{"compound": "rhombohedral KNbO3", "system": "+0.5% biaxial strain in the (10-10) plane", "method": "DFT (r2SCAN)", "c lattice constant [Å]": 7.017, "mass per unit volume [g/cm3]": 4.571, "average nearest-neighbor distance [Å]": 2.064, "min. O–1NN distance [Å]": 1.881, "first-shell O bond distance (max.) [Å]": 2.175, "(10-10) out-of-plane strain [%]": -0.455, "experimental value": "unstrained KNbO3 (perovskite type): density 4.62 g/cm³ (X-ray cell volume)"}
{"compound": "SrBaAgBi", "space_group": "F-43m", "system": "on the lattice of SrCaAgBi", "method": "vdW-DF3-opt1", "remark": "doubtful", "electronic DOS in a window of about ±0.2 eV centered on the Fermi energy [states/eV per atom]": 0.070}
{"compound": "Cu6SnWSe4S4", "space_group": "Imm2", "system": "+1.6% biaxial strain in the (010) plane", "method": "r2SCAN+SOC", "volume [Å³ per atom]": 21.4}
{"compound": "BaScLiSSe2", "space_group": "Cmcm", "system": "+2% biaxial strain in the (100) plane", "method": "DFT-PBEsol", "volume [Å³ per atom]": 23.2}
{"compound": "In2Te5", "space_group": "C2/m", "system": "+0.75% uniaxial strain along [010]", "method": "r2SCAN+D3(BJ)", "total energy per atom referenced to zero strain [meV atom⁻¹]": 0.299, "uniaxial stress (+ tensile, − compressive) [GPa]": 0.367}
{"compound": "PdCuZnAl", "space_group": "F-43m", "method": "PET-OMat-S (machine-learned potential)", "volume [Å³ per atom]": 13.9}
{"compound": "Zn3HgS3Te", "space_group": "Pmm2", "system": "on the lattice of Cd3HgS3Te", "method": "PBEsol+D3(BJ)", "electronic DOS in a window of about ±0.2 eV centered on the Fermi energy [states/eV per atom]": 0.056}
{"compound": "Lu2AlInO6", "space_group": "P2_1/c", "method": "DFT-PBEsol", "bulk modulus K [GPa]": 186}
{"compound": "BSe", "space_group": "R-3m", "method": "HSE06+D3(BJ)", "volume [Å³ per atom]": 15.4}
{"compound": "Ga2Te3", "space_group": "I4_1md", "method": "DFT-PBEsol", "volume [Å³ per atom]": 34.4}
{"compound": "Hf2ZrSe2Te4", "space_group": "P3m1", "system": "-0.8% uniaxial strain along [11-20]", "method": "rVV10", "lowest optical phonon frequency at Γ (imaginary shown as negative) [cm-1]": 17.31}
{"compound": "Rh2Cd3In", "space_group": "Fmmm", "method": "MACE-MPA-0 (machine-learned potential)", "volume [Å³ per atom]": 21.8}
{"compound": "In2SeS", "space_group": "Cm", "system": "-2% uniaxial strain along [010]", "method": "r2SCAN+D3(BJ)", "theoretical Eg^dir [eV]": 1.893}
{"compound": "CoPd5", "space_group": "P-62m", "system": "+1.5% biaxial strain in the (10-10) plane", "method": "DFT-PBEsol", "electronic DOS in a window of about ±0.2 eV centered on the Fermi energy [states/eV per atom]": 1.393, "spin polarisation near the Fermi level [%]": -70.11, "maximum local spin moment [μ_B]": 2.232, "total energy per atom referenced to zero strain [meV atom⁻¹]": 5.924, "avg. in-plane stress (+ = tension) [GPa]": 4.524}
{"compound": "SrCu4P2", "space_group": "R-3m", "method": "MACE-MPA-0 (machine-learned potential)", "bulk modulus K [GPa]": 85}
{"compound": "Ir2CuZn3", "space_group": "Cmmm", "system": "on the lattice of Ir2AuZn3", "method": "hybrid DFT (HSE06)", "electronic DOS in a window of about ±0.2 eV centered on the Fermi energy [states/eV per atom]": 0.141}
{"compound": "SrCaPt3Zn", "space_group": "R3m", "system": "at 5 GPa", "method": "hybrid DFT (HSE06)", "theoretical band gap [eV]": 0.00}
{"compound": "Rb4HClBr2", "space_group": "P2/m", "system": "-1% uniaxial strain along [001]", "method": "DFT-PBEsol", "total energy per atom referenced to zero strain [meV atom⁻¹]": 0.172, "uniaxial stress (+ tensile, − compressive) [GPa]": -0.153}
{"compound": "MoNi", "space_group": "P4/mmm", "system": "on the lattice of MoIr", "method": "PET-OMat-S (machine-learned potential)", "remark": "without LO-TO splitting", "highest-frequency Γ mode without LO–TO splitting [cm-1]": 147}
{"compound": "Zr2Pt2GaAs", "space_group": "I-42d", "method": "DFT-PBEsol", "hole effective mass (harmonic mean over directions) [m_0]": 0.636, "Hill shear modulus [GPa]": 57.17, "E_VRH [GPa]": 152.4, "stiffness matrix element C11 [GPa]": 209.9, "stiffness matrix element C12 [GPa]": 123.6}
{"compound": "La5YIn2N2", "space_group": "I4/mmm", "method": "DFT-PBEsol", "electronic DOS in a window of about ±0.2 eV centered on the Fermi energy [states/eV per atom]": 0.536, "Hill shear modulus [GPa]": 47.27, "E_VRH [GPa]": 117.0, "stiffness matrix element C11 [GPa]": 128.5, "stiffness matrix element C12 [GPa]": 52.07, "stiffness matrix element C13 [GPa]": 41.75}
{"compound": "Sc2O", "space_group": "P-3m1", "method": "hybrid DFT (HSE06)", "volume [Å³ per atom]": 15.5}
{"compound": "MgLi2SiTe4", "space_group": "I-42m", "system": "-2% uniaxial strain along [100]", "method": "DFT (LDA)", "volume [Å³ per atom]": 28.6}
{"compound": "SrMgS2O8", "space_group": "R-3", "system": "+3% biaxial strain in the (0001) plane", "method": "hybrid DFT (HSE06)", "lowest optical phonon frequency at Γ (imaginary shown as negative) [cm-1]": 59.35}
{"compound": "ScSeF", "space_group": "P4/nmm", "method": "DFT-PBEsol", "bulk modulus K [GPa]": 112}
{"compound": "Ba2Ca2P2O", "space_group": "I4/mmm", "method": "WC", "average electron effective mass [m_0]": 0.17}
{"compound": "KLaTi2O6", "space_group": "Imm2", "method": "MACE-MPA-0+D3(BJ) (machine-learned potential)", "lowest optical phonon frequency at Γ (imaginary shown as negative) [cm-1]": -68.93}
{"compound": "Pb3SnS4", "space_group": "C2/m", "system": "-0.75% biaxial strain in the (001) plane", "method": "HSE03", "theoretical band gap [eV]": 0.26}
{"compound": "Sc2Pd2AgAu", "space_group": "Amm2", "method": "PET-MAD-S 1.6 (machine-learned potential)", "bulk modulus K [GPa]": 106}
{"compound": "2H-SiGe", "system": "+2.4% biaxial strain in the (0001) plane, other dimensions held", "method": "GFN1-xTB (tight binding)", "total energy per atom referenced to zero strain [meV atom⁻¹]": 14.09, "avg. in-plane stress (+ = tension) [GPa]": 3.778}
{"compound": "LaLu3N2Se2F2", "space_group": "Cm", "system": "+1% biaxial strain in the (010) plane", "method": "DFT-PBEsol", "remark": "without LO-TO splitting", "highest-frequency Γ mode without LO–TO splitting [cm-1]": 588}
{"compound": "Nb2VC3", "space_group": "P-3m1", "method": "DFT-PBEsol", "lowest optical phonon frequency at Γ (imaginary shown as negative) [cm-1]": 143.1}